| compound | space group | system | functional | remark | anisotropic component (A∥ − A_iso)/2 of the ⁹¹Zr hyperfine tensor [MHz] |
|---|---|---|---|---|---|
| polar orthorhombic HfO2 | Pca21, orthorhombic | Zr-Zr pair (Zr_Hf–Zr_Hf), charge -1, spin 1/2, about C1 symmetry, nucleus: Zr with 7 O at 2.08 to 2.27 Å, part of the defect and with the most spin | DD-PBE0 on HSE06 geometries | hardly checked against measurements for such a metal; the electron may be partly the host's own; the orbital term is left out, and may be large; the isotropic part lacks core polarization | -12.5 |